Computed values

crystal; symmetry; case; functional; remark; ⁶⁹Ga isotropic hyperfine coupling [MHz]; ⁶⁹Ga anisotropic hyperfine parameter b (A∥ = a + 2b) [MHz]
gallium nitride (GaN); -; indium-vacancy pair (In_Ga–V_N), charge 0, spin 1/2, about Cs symmetry, nucleus: Ga with 4 N at 1.93 to 1.95 Å, 3.14 Å from the atom with the most spin; PBEsol on HSE06 geometries; the isotropic part lacks core polarization; 87.6; 4.88
β-Ga2O3; C2/m; In on Ga's site next to Zn on Ga's site, charge 0, spin 1/2, on the Ga site with 4 O at a mean 1.84 Å and the Ga site with 6 O at a mean 2.00 Å, about Cs symmetry, nucleus: Ga with 6 O at 1.92 to 2.08 Å, 2.05 Å from the atom with the most spin, mean of 2 alike; PBEsol on HSE06 geometries; the isotropic part lacks core polarization; -49.1; -0.62